Computed values

- ordered Al$_{0.5}$In$_{0.5}$ (Fd$\bar{3}$m): PBE+D3(BJ) calculated band gap 0.00 eV